DFT results

With r2SCAN+rVV10, we obtain for a-In$_{17}$Sb$_9$S$_{74}$ a mean coordination of 2.785.